homogeneous gas-phase protolytic reaction between HfI$_4$ and HCl producing HfClI$_3$ and HI | transition-state theory with Eckart tunneling on CCSD(T)//ωB97X-D3(BJ) (remark: the same calculation in ωB97M-V missed its lab check on rates; its basis overbinds saddles with such heavy atoms, so the barrier is probably too low) | decadic logarithm of the reaction rate constant in cm³ per molecule per second at 100 °C in the high-pressure limit -16.8 | decadic logarithm of the reaction rate constant in cm³ per molecule per second at 200 °C in the high-pressure limit -15.8 | decadic logarithm of the reaction rate constant in cm³ per molecule per second at 300 °C in the high-pressure limit -15.2 | decadic logarithm of the reaction rate constant in cm³ per molecule per second at 400 °C in the high-pressure limit -14.7
the gas-phase ligand exchange SiBr4 + SiH2Cl2 → SiBr3Cl + SiH2BrCl | transition-state theory with Eckart tunneling on PW6B95-D3(BJ)//ωB97X-D3(BJ) (remark: not checked against measurements) | decadic logarithm of the reaction rate constant in cm³ per molecule per second at 100 °C in the high-pressure limit -38.7 | decadic logarithm of the reaction rate constant in cm³ per molecule per second at 200 °C in the high-pressure limit -33.5 | decadic logarithm of the reaction rate constant in cm³ per molecule per second at 300 °C in the high-pressure limit -30.1 | decadic logarithm of the reaction rate constant in cm³ per molecule per second at 400 °C in the high-pressure limit -27.7
gas-phase reaction of WCl$_6$ with HN(CH$_3$)$_2$ to form W(N(CH$_3$)$_2$)Cl$_5$ by proton transfer and HCl elimination | transition-state theory with Eckart tunneling on PW6B95-D3(BJ)//ωB97X-D3(BJ) (remark: the same calculation in ωB97M-V missed its lab check on rates) | decadic logarithm of the reaction rate constant in cm³ per molecule per second at 100 °C in the high-pressure limit -25.4 | decadic logarithm of the reaction rate constant in cm³ per molecule per second at 200 °C in the high-pressure limit -23.1 | decadic logarithm of the reaction rate constant in cm³ per molecule per second at 300 °C in the high-pressure limit -21.6 | decadic logarithm of the reaction rate constant in cm³ per molecule per second at 400 °C in the high-pressure limit -20.5
gas-phase reaction of Zn(C$_2$H$_5$)$_2$ with HN(CH$_3$)$_2$ to form Zn(N(CH$_3$)$_2$)(C$_2$H$_5$) by proton transfer and C$_2$H$_6$ elimination | transition-state theory with Eckart tunneling on PW6B95-D3(BJ)//ωB97X-D3(BJ) (remark: the same calculation in ωB97M-V missed its lab check on rates) | decadic logarithm of the reaction rate constant in cm³ per molecule per second at 100 °C in the high-pressure limit -27.2 | decadic logarithm of the reaction rate constant in cm³ per molecule per second at 200 °C in the high-pressure limit -24.8 | decadic logarithm of the reaction rate constant in cm³ per molecule per second at 300 °C in the high-pressure limit -23.1 | decadic logarithm of the reaction rate constant in cm³ per molecule per second at 400 °C in the high-pressure limit -21.8
gas-phase abstraction Nb((CH3)3CN)(N(CH3)2)3 + H → Nb((CH3)3CN)(CH3NCH2)(N(CH3)2)2 + H2 | transition-state theory with Eckart tunneling on PBE0-D3(BJ)//ωB97X-D3(BJ) (remark: not checked against measurements) | decadic logarithm of the reaction rate constant in cm³ per molecule per second at 100 °C in the high-pressure limit -10.4 | decadic logarithm of the reaction rate constant in cm³ per molecule per second at 200 °C in the high-pressure limit -10.4 | decadic logarithm of the reaction rate constant in cm³ per molecule per second at 300 °C in the high-pressure limit -10.3 | decadic logarithm of the reaction rate constant in cm³ per molecule per second at 400 °C in the high-pressure limit -10.3
gas-phase reaction SiCl(CH3)3 + Si(OOH)(OSiH3)3 → Si(CH3)3(OOSi(OSiH3)3) + HCl, second reactant: a molecular model of a hydroperoxide; surface modeled: silica | transition-state theory with Eckart tunneling on PW6B95-D3(BJ)//ωB97X-D3(BJ) (remark: not checked against measurements) | decadic logarithm of the reaction rate constant in cm³ per molecule per second at 100 °C in the high-pressure limit -30.5 | decadic logarithm of the reaction rate constant in cm³ per molecule per second at 200 °C in the high-pressure limit -27.6 | decadic logarithm of the reaction rate constant in cm³ per molecule per second at 300 °C in the high-pressure limit -25.6 | decadic logarithm of the reaction rate constant in cm³ per molecule per second at 400 °C in the high-pressure limit -24.3
the gas-phase reaction HfCpCl3 + Si(OOH)(OSiH3)3 → Hf(OOSi(OSiH3)3)CpCl2 + HCl, second reactant: a molecular model of a hydroperoxide; surface modeled: silica | transition-state theory with Eckart tunneling on PBE0-D3(BJ)//ωB97X-D3(BJ) (remark: not checked against measurements; another of the model's groups binds in the highest saddle, which may lie too low; overstated, as the saddle lies below the reactants) | decadic logarithm of the reaction rate constant in cm³ per molecule per second at 100 °C in the high-pressure limit -16.3 | decadic logarithm of the reaction rate constant in cm³ per molecule per second at 200 °C in the high-pressure limit -16.7 | decadic logarithm of the reaction rate constant in cm³ per molecule per second at 300 °C in the high-pressure limit -16.9 | decadic logarithm of the reaction rate constant in cm³ per molecule per second at 400 °C in the high-pressure limit -17.0
gas-phase abstraction Ru(cymene)(tmm) + H → Ru(cyclo[C(C(CH3)2)CHCHC(CH3)CHCH])(tmm) + H2, cymene: p-cymene, tmm: trimethylenemethane | transition-state theory with Eckart tunneling on PW6B95-D3(BJ)//ωB97X-D3(BJ) (remark: not checked against measurements) | decadic logarithm of the reaction rate constant in cm³ per molecule per second at 100 °C in the high-pressure limit -11.8 | decadic logarithm of the reaction rate constant in cm³ per molecule per second at 200 °C in the high-pressure limit -11.6 | decadic logarithm of the reaction rate constant in cm³ per molecule per second at 300 °C in the high-pressure limit -11.4 | decadic logarithm of the reaction rate constant in cm³ per molecule per second at 400 °C in the high-pressure limit -11.2
the gas-phase oxidative addition Ru(chd)(CO)2 + CH4 → RuH(CH3)(chd)(CO)2, chd: 1,3-cyclohexadiene | transition-state theory with Eckart tunneling on r2SCAN-D4//ωB97X-D3(BJ) (remark: the same calculation in ωB97M-V missed its lab check on rates; may be far slower at low pressure) | decadic logarithm of the reaction rate constant in cm³ per molecule per second at 100 °C in the high-pressure limit -22.3 | decadic logarithm of the reaction rate constant in cm³ per molecule per second at 200 °C in the high-pressure limit -20.4 | decadic logarithm of the reaction rate constant in cm³ per molecule per second at 300 °C in the high-pressure limit -19.1 | decadic logarithm of the reaction rate constant in cm³ per molecule per second at 400 °C in the high-pressure limit -18.1
gas-phase protolysis Ir(EtCp)(cod) + HI → Ir(cod)I + EtCpH, EtCpH: 1-ethylcyclopentadiene, cod: 1,5-cyclooctadiene | transition-state theory with Eckart tunneling on ωB97M-V//ωB97X-D3(BJ) (remark: this method missed its lab check on rates) | decadic logarithm of the reaction rate constant in cm³ per molecule per second at 100 °C in the high-pressure limit -23.9 | decadic logarithm of the reaction rate constant in cm³ per molecule per second at 200 °C in the high-pressure limit -21.8 | decadic logarithm of the reaction rate constant in cm³ per molecule per second at 300 °C in the high-pressure limit -20.4 | decadic logarithm of the reaction rate constant in cm³ per molecule per second at 400 °C in the high-pressure limit -19.5
gas-phase reaction MoOF4 + SiF(OH)(OSiH3)2 → Mo(OSiF(OSiH3)2)(OH)F4, second reactant: a molecular model of a silanol beside a fluoride; surface modeled: silica | transition-state theory with Eckart tunneling on PBE0-D3(BJ)//ωB97X-D3(BJ) (remark: not checked against measurements) | decadic logarithm of the reaction rate constant in cm³ per molecule per second at 100 °C in the high-pressure limit -27.8 | decadic logarithm of the reaction rate constant in cm³ per molecule per second at 200 °C in the high-pressure limit -25.6 | decadic logarithm of the reaction rate constant in cm³ per molecule per second at 300 °C in the high-pressure limit -24.0 | decadic logarithm of the reaction rate constant in cm³ per molecule per second at 400 °C in the high-pressure limit -22.9
gas-phase ligand exchange Pt(MeCp)(CH3)3 + AlCl3 → Pt(MeCp)(CH3)2Cl + Al(CH3)Cl2 | transition-state theory with Eckart tunneling on r2SCAN-D4//ωB97X-D3(BJ) (remark: not checked against measurements) | decadic logarithm of the reaction rate constant in cm³ per molecule per second at 100 °C in the high-pressure limit -23.8 | decadic logarithm of the reaction rate constant in cm³ per molecule per second at 200 °C in the high-pressure limit -22.2 | decadic logarithm of the reaction rate constant in cm³ per molecule per second at 300 °C in the high-pressure limit -21.1 | decadic logarithm of the reaction rate constant in cm³ per molecule per second at 400 °C in the high-pressure limit -20.2
the gas-phase oxidative addition Pt(CH3)2(CO) + Si2H6 → Pt(SiH3)2(CH3)2(CO) | transition-state theory with Eckart tunneling on PBE0-D3(BJ)//ωB97X-D3(BJ) (remark: the same calculation in ωB97M-V missed its lab check on rates; overstated, as the saddle lies below the reactants; may be far slower at low pressure) | decadic logarithm of the reaction rate constant in cm³ per molecule per second at 100 °C in the high-pressure limit -9.5 | decadic logarithm of the reaction rate constant in cm³ per molecule per second at 200 °C in the high-pressure limit -9.6 | decadic logarithm of the reaction rate constant in cm³ per molecule per second at 300 °C in the high-pressure limit -10.2 | decadic logarithm of the reaction rate constant in cm³ per molecule per second at 400 °C in the high-pressure limit -10.8
gas-phase reaction Al(CH3CH(CH3)O)(CH3)2 + Si(OH)(NH2)3 → Al(CH3CH(CH3)O)(OSi(NH2)3)(CH3) + CH4, second reactant: a molecular model of a silanol on nitride; surface modeled: silicon nitride | transition-state theory with Eckart tunneling on r2SCAN-D4//ωB97X-D3(BJ) (remark: not checked against measurements; overstated, as the saddle lies below the reactants) | decadic logarithm of the reaction rate constant in cm³ per molecule per second at 100 °C in the high-pressure limit -10.8 | decadic logarithm of the reaction rate constant in cm³ per molecule per second at 200 °C in the high-pressure limit -12.1 | decadic logarithm of the reaction rate constant in cm³ per molecule per second at 300 °C in the high-pressure limit -13.0 | decadic logarithm of the reaction rate constant in cm³ per molecule per second at 400 °C in the high-pressure limit -13.6
formation of MoO(SiH$_2$Cl)Cl$_2$ from MoOCl$_3$ and SiH$_2$ via gas-phase insertion | transition-state theory with Eckart tunneling on PBE0-D3(BJ)//ωB97X-D3(BJ) (remark: the same calculation in ωB97M-V missed its lab check on rates; in ωB97M-V at 300 °C it's limited by collisions, so only an upper bound; overstated, as the saddle lies below the reactants; may be far slower at low pressure) | decadic logarithm of the reaction rate constant in cm³ per molecule per second at 100 °C in the high-pressure limit -9.4 | decadic logarithm of the reaction rate constant in cm³ per molecule per second at 200 °C in the high-pressure limit -9.3 | decadic logarithm of the reaction rate constant in cm³ per molecule per second at 300 °C in the high-pressure limit -9.3 | decadic logarithm of the reaction rate constant in cm³ per molecule per second at 400 °C in the high-pressure limit -9.2
gas-phase reaction Ru(cyclo[CHCHCHCHN])(EtCp) + Si(NH2)4 → Ru(NHSi(NH2)3)(EtCp) + cyclo[CHCHCHCHNH], second reactant: a molecular model of an amino group; surface modeled: silicon nitride | transition-state theory with Eckart tunneling on r2SCAN-D4//ωB97X-D3(BJ) (remark: not checked against measurements; another of the model's groups binds in the highest saddle, which may lie too low) | decadic logarithm of the reaction rate constant in cm³ per molecule per second at 100 °C in the high-pressure limit -27.5 | decadic logarithm of the reaction rate constant in cm³ per molecule per second at 200 °C in the high-pressure limit -25.0 | decadic logarithm of the reaction rate constant in cm³ per molecule per second at 300 °C in the high-pressure limit -23.3 | decadic logarithm of the reaction rate constant in cm³ per molecule per second at 400 °C in the high-pressure limit -22.1
the gas-phase addition MoOCl4 + N2H4 → Mo(NH2NH)(OH)Cl4 | transition-state theory with Eckart tunneling on ωB97M-V//ωB97X-D3(BJ) (remark: not checked against measurements; may be far slower at low pressure) | decadic logarithm of the reaction rate constant in cm³ per molecule per second at 100 °C in the high-pressure limit -20.9 | decadic logarithm of the reaction rate constant in cm³ per molecule per second at 200 °C in the high-pressure limit -19.9 | decadic logarithm of the reaction rate constant in cm³ per molecule per second at 300 °C in the high-pressure limit -19.1 | decadic logarithm of the reaction rate constant in cm³ per molecule per second at 400 °C in the high-pressure limit -18.5
gas-phase ligand exchange MoH2Cp2 + SiH3N(CH3)2 → MoH(N(CH3)2)Cp2 + SiH4 | transition-state theory with Eckart tunneling on ωB97M-V//ωB97X-D3(BJ) (remark: not checked against measurements; part of the path wasn't followed, so the barrier may be higher) | decadic logarithm of the reaction rate constant in cm³ per molecule per second at 100 °C in the high-pressure limit -50.0 | decadic logarithm of the reaction rate constant in cm³ per molecule per second at 200 °C in the high-pressure limit -42.9 | decadic logarithm of the reaction rate constant in cm³ per molecule per second at 300 °C in the high-pressure limit -38.2 | decadic logarithm of the reaction rate constant in cm³ per molecule per second at 400 °C in the high-pressure limit -34.9
gas-phase abstraction Ir(EtCp)(cod) + OH → Ir(cyclo[C(CHCH3)CHCHCHCH])(cod) + H2O, cod: 1,5-cyclooctadiene | transition-state theory with Eckart tunneling on r2SCAN-D4//ωB97X-D3(BJ) (remark: not checked against measurements; overstated, as the saddle lies below the reactants) | decadic logarithm of the reaction rate constant in cm³ per molecule per second at 100 °C in the high-pressure limit -9.3 | decadic logarithm of the reaction rate constant in cm³ per molecule per second at 200 °C in the high-pressure limit -9.3 | decadic logarithm of the reaction rate constant in cm³ per molecule per second at 300 °C in the high-pressure limit -9.5 | decadic logarithm of the reaction rate constant in cm³ per molecule per second at 400 °C in the high-pressure limit -9.9
gas-phase reaction SiCl(CH3)3 + SiH(OSiH3)3 → Si(CH3)3(Si(OSiH3)3) + HCl, second reactant: a molecular model of a hydride; surface modeled: silica | transition-state theory with Eckart tunneling on PBE0-D3(BJ)//ωB97X-D3(BJ) (remark: not checked against measurements) | decadic logarithm of the reaction rate constant in cm³ per molecule per second at 100 °C in the high-pressure limit -43.5 | decadic logarithm of the reaction rate constant in cm³ per molecule per second at 200 °C in the high-pressure limit -37.4 | decadic logarithm of the reaction rate constant in cm³ per molecule per second at 300 °C in the high-pressure limit -33.4 | decadic logarithm of the reaction rate constant in cm³ per molecule per second at 400 °C in the high-pressure limit -30.5
homogeneous gas-phase protolytic reaction between TaCl$_5$ and HCOOH producing Ta(HCOO)Cl$_4$ and HCl | transition-state theory with Eckart tunneling on PW6B95-D3(BJ)//ωB97X-D3(BJ) (remark: the same calculation in ωB97M-V missed its lab check on rates) | decadic logarithm of the reaction rate constant in cm³ per molecule per second at 100 °C in the high-pressure limit -13.9 | decadic logarithm of the reaction rate constant in cm³ per molecule per second at 200 °C in the high-pressure limit -13.7 | decadic logarithm of the reaction rate constant in cm³ per molecule per second at 300 °C in the high-pressure limit -13.6 | decadic logarithm of the reaction rate constant in cm³ per molecule per second at 400 °C in the high-pressure limit -13.5
H + SiH$_2$I$_2$ → HI + SiH$_2$I (abstraction, gas phase) | transition-state theory with Eckart tunneling on r2SCAN-D4//ωB97X-D3(BJ) | decadic logarithm of the reaction rate constant in cm³ per molecule per second at 100 °C in the high-pressure limit -9.6 | decadic logarithm of the reaction rate constant in cm³ per molecule per second at 200 °C in the high-pressure limit -9.7 | decadic logarithm of the reaction rate constant in cm³ per molecule per second at 300 °C in the high-pressure limit -9.7 | decadic logarithm of the reaction rate constant in cm³ per molecule per second at 400 °C in the high-pressure limit -9.8
gas-phase reaction CH3C(O)OH + SiH(OSiH3)3 → H2 + Si(OSiH3)3(OC(O)(CH3)), second reactant: a molecular model of a hydride; surface modeled: silica | transition-state theory with Eckart tunneling on PBE0-D3(BJ)//ωB97X-D3(BJ) (remark: not checked against measurements) | decadic logarithm of the reaction rate constant in cm³ per molecule per second at 100 °C in the high-pressure limit -25.8 | decadic logarithm of the reaction rate constant in cm³ per molecule per second at 200 °C in the high-pressure limit -23.6 | decadic logarithm of the reaction rate constant in cm³ per molecule per second at 300 °C in the high-pressure limit -22.2 | decadic logarithm of the reaction rate constant in cm³ per molecule per second at 400 °C in the high-pressure limit -21.1
gas-phase ligand-exchange reaction MoO$_2$F$_2$ + AlH(CH$_3$)$_2$ → MoH(O)$_2$F + Al(CH$_3$)$_2$F | transition-state theory with Eckart tunneling on CCSD(T)//ωB97X-D3(BJ) (remark: not checked against measurements; in ωB97M-V at 300 °C it's limited by collisions, so only an upper bound; overstated, as the saddle lies below the reactants; its basis overbinds saddles with such heavy atoms, so the barrier is probably too low) | decadic logarithm of the reaction rate constant in cm³ per molecule per second at 100 °C in the high-pressure limit -9.5 | decadic logarithm of the reaction rate constant in cm³ per molecule per second at 200 °C in the high-pressure limit -9.4 | decadic logarithm of the reaction rate constant in cm³ per molecule per second at 300 °C in the high-pressure limit -9.4 | decadic logarithm of the reaction rate constant in cm³ per molecule per second at 400 °C in the high-pressure limit -9.3